DFT results

When CCHCHCHC(C)CHC* dissociation to CCHC(C)CHCHCC* + H* on CN/Ru(0001) with 2.0 CN species/nm² (in-plane cell area 1.02 nm²) is calculated with harmonic transition-state theory on rev-vdW-DF2 (remark: this method missed its lab check on clean surfaces' barriers), the log10 of the forward rate constant in s⁻¹ (200 °C) is -0.8, the log10 of the forward rate constant in s⁻¹ (300 °C) is 1.8, the log10 of the forward rate constant in s⁻¹ (400 °C) is 3.5 and the log10 of the backward rate constant in s⁻¹ (300 °C, per site at unit coverages) is 4.0.

We ran harmonic transition-state theory on RPBE//rev-vdW-DF2 on the reaction CH3C(CH3)NH* → CH3C(CH3)N* + H* on Mo(110) and found that its log10 of the forward rate constant in s⁻¹ (200 °C) is 9.2, its log10 of the forward rate constant in s⁻¹ (300 °C) is 10.0, its log10 of the forward rate constant in s⁻¹ (400 °C) is 10.6, its log10 of the backward rate constant in s⁻¹ (300 °C, per site at unit coverages) is -0.9 and its log10 of the reaction probability per collision from the gas (300 °C) is -1.2.